According to harmonic transition-state theory on rev-vdW-DF2, the elementary step Ru(acac)2(CO)2(ads) → Ru(acac)(CO)2(ads) + acac(ads) on H-precovered Ru(0001) (5.0 H/nm²) (1.59 nm² cell, acac: acetylacetonate) (remark: this method missed its lab check on clean surfaces' barriers; the search may have missed a lower arrangement of the layer; DFT didn't follow the whole path; may be too fast, as any rise to the separated fragments isn't counted) has a log10 of the forward rate coefficient in s⁻¹ at 200 °C of 6.2, a log10 of the forward rate coefficient in s⁻¹ at 300 °C of 7.4, a log10 of the forward rate coefficient in s⁻¹ at 400 °C of 8.3 and a log10(reaction probability per collision from the gas) at 300 °C, site blocking by the layer ignored of 0.0.
According to harmonic transition-state theory on r2SCAN+rVV10//rev-vdW-DF2, CHCHCCHCHCHCO* → CHCHCCHCHCHC* + O* on Rh(100) (remark: the same calculation in rev-vdW-DF2 missed its lab check on barriers) has a log10 of the forward rate coefficient in s⁻¹ at 200 °C of -3.8, a log10 of the forward rate coefficient in s⁻¹ at 300 °C of -0.9, a log10 of the forward rate coefficient in s⁻¹ at 400 °C of 1.2 and a log10 of the site-normalized backward rate constant in s⁻¹ at unit coverages, 300 °C of 0.1.
At the harmonic transition-state theory on rev-vdW-DF2 level, the surface reaction SiIN(C(CH3)(NCH(CH3)2))(CH(CH3)2)(ads) → SiN(C(CH3)(NCH(CH3)2))(CH(CH3)2)(ads) + I(ads) on CoSi2(110) with Co/Si termination (remark: this method missed its lab check on barriers; the barrier may be too low, as DFT didn't follow the whole path) shows a log10 of the forward rate coefficient in s⁻¹ at 200 °C of 10.5, a log10 of the forward rate coefficient in s⁻¹ at 300 °C of 10.9, a log10 of the forward rate coefficient in s⁻¹ at 400 °C of 11.2 and a log10 of the site-normalized backward rate constant in s⁻¹ at unit coverages, 300 °C of 2.2.
According to harmonic transition-state theory on rev-vdW-DF2, the reaction SiH3CH3* → SiH2CH3* + H* on Mo/Si-terminated tetragonal MoSi2(110) (remark: this method missed its lab check on barriers; an earlier saddle may be higher) has a log10 of the forward rate coefficient in s⁻¹ at 200 °C of 12.7, a log10 of the forward rate coefficient in s⁻¹ at 300 °C of 12.7, a log10 of the forward rate coefficient in s⁻¹ at 400 °C of 12.8, a log10 of the site-normalized backward rate constant in s⁻¹ at unit coverages, 300 °C of 12.9 and a log10 of the fraction of gas-phase collisions with the surface that lead to reaction at 300 °C of 0.0.
According to harmonic transition-state theory on optB88-vdW//rev-vdW-DF2, the reaction Ti(N(CH3)2)2Cl2* + H* → Ti(N(CH3)2)2Cl* + HCl* on Si-terminated C54-TiSi2(111) precovered with 13.9 H per nm² (periodic surface cell of 1.36 square nanometres) (remark: the same calculation in rev-vdW-DF2 missed its lab check on clean surfaces' barriers; the surface itself rearranges; the barrier may be too high, as the path starts above the reactants' lowest state; the layer rearranges into a higher form than its reference, and a lower one may exist; may include a further rebuilding of the surface; may be too fast, as any rise to the separated fragments isn't counted) has a log10 of the forward rate coefficient in s⁻¹ per surface site at 200 °C, for unit coverages of the reactants of -11.6, a log10 of the forward rate coefficient in s⁻¹ per surface site at 300 °C, for unit coverages of the reactants of -7.2 and a log10 of the forward rate coefficient in s⁻¹ per surface site at 400 °C, for unit coverages of the reactants of -4.2.
At the harmonic transition-state theory on RPBE//rev-vdW-DF2 level, H transfer to the surface, SiH2OC(CH3)(CHC(CH3)(O))* → SiHOC(CH3)(CHC(CH3)(O))* + H*, on Ir(100) (remark: the saddle is mainly another motion than the bond's breaking) shows a log10 of the forward rate coefficient in s⁻¹ at 200 °C of 10.3, a log10 of the forward rate coefficient in s⁻¹ at 300 °C of 10.8, a log10 of the forward rate coefficient in s⁻¹ at 400 °C of 11.2 and a log10 of the site-normalized backward rate constant in s⁻¹ at unit coverages, 300 °C of 0.3.
According to harmonic transition-state theory on RPBE//rev-vdW-DF2, the reaction MoOCl3* + B* → MoOCl2* + BCl* on Mo(110) precovered with 23.2 B per nm² (periodic surface cell of 1.12 square nanometres) (remark: may be too fast, as any rise to the separated fragments isn't counted) has a log10 of the forward rate coefficient in s⁻¹ per surface site at 200 °C, for unit coverages of the reactants of 4.1, a log10 of the forward rate coefficient in s⁻¹ per surface site at 300 °C, for unit coverages of the reactants of 5.7 and a log10 of the forward rate coefficient in s⁻¹ per surface site at 400 °C, for unit coverages of the reactants of 6.9.
According to harmonic transition-state theory on optB88-vdW//rev-vdW-DF2, the reaction Al(CH3)2* → Al(CH3)* + CH3* on Al/Co-terminated CoAl(110) precovered with 14.3 Al per nm² (0.91 nm² cell) (remark: the same calculation in rev-vdW-DF2 missed its lab check on clean surfaces' barriers; an adsorbed state may be short-lived; no saddle, as the path falls straight to the products) has a log10 of the forward rate coefficient in s⁻¹ at 200 °C of 12.0, a log10 of the forward rate coefficient in s⁻¹ at 300 °C of 12.0 and a log10 of the forward rate coefficient in s⁻¹ at 400 °C of 12.0.
At the harmonic transition-state theory on RPBE//rev-vdW-DF2 level, the reaction H2* + Cl* → HCl* + H* on Ni/Si-terminated NiSi(010) (axes b < a < c) shows a log10 of the forward rate coefficient in s⁻¹ per surface site at 200 °C, for unit coverages of the reactants of 3.9, a log10 of the forward rate coefficient in s⁻¹ per surface site at 300 °C, for unit coverages of the reactants of 5.3, a log10 of the forward rate coefficient in s⁻¹ per surface site at 400 °C, for unit coverages of the reactants of 6.3 and a log10 of the site-normalized backward rate constant in s⁻¹ at unit coverages, 300 °C of 10.1.
At the harmonic transition-state theory on rev-vdW-DF2 level, the reaction SiF* → F* + Si* on Si-terminated HfSi(210) (axes b < c < a) (remark: this method missed its lab check on barriers) shows a log10 of the forward rate coefficient in s⁻¹ at 200 °C of 11.0, a log10 of the forward rate coefficient in s⁻¹ at 300 °C of 11.4, a log10 of the forward rate coefficient in s⁻¹ at 400 °C of 11.6 and a log10 of the site-normalized backward rate constant in s⁻¹ at unit coverages, 300 °C of 5.5.
According to harmonic transition-state theory on RPBE//rev-vdW-DF2, AlCl2* + CuCl* -> AlCl3* + Cu* on Al/Cu-terminated η2 CuAl (001) (lattice parameters b < c < a) (remark: the saddle is only one stage's, and another may be higher; DFT didn't follow the whole path) has a log10 of the forward rate coefficient in s⁻¹ per surface site at 200 °C, for unit coverages of the reactants of 11.3, a log10 of the forward rate coefficient in s⁻¹ per surface site at 300 °C, for unit coverages of the reactants of 11.5, a log10 of the forward rate coefficient in s⁻¹ per surface site at 400 °C, for unit coverages of the reactants of 11.7 and a log10 of the site-normalized backward rate constant in s⁻¹ at unit coverages, 300 °C of 10.6.
According to harmonic transition-state theory on r2SCAN+rVV10//rev-vdW-DF2, Si3H8* ⟶ SiH3SiH2SiH2* + H* on a 5.1 nm⁻² F-precovered, Si-terminated IrSi(011) surface (b < a < c) (periodic surface cell of 1.57 square nanometres) (remark: the same calculation in rev-vdW-DF2 missed its lab check on clean surfaces' barriers; an adsorbed state may be short-lived; it may split as it lands) has a log10 of the forward rate coefficient in s⁻¹ at 200 °C of 11.0, a log10 of the forward rate coefficient in s⁻¹ at 300 °C of 11.3 and a log10 of the forward rate coefficient in s⁻¹ at 400 °C of 11.5.